SrAl2O4 [P63], holes
functional: HSE06+SOC
thermoelectric power at room temperature and a carrier density of 1e+18 cm⁻³: 653 uV/K
thermoelectric power at room temperature and a carrier density of 1e+19 cm⁻³: 455 uV/K
thermoelectric power at room temperature and a carrier density of 1e+20 cm⁻³: 259 uV/K
thermoelectric power at room temperature and a carrier density of 1e+21 cm⁻³: 81 uV/K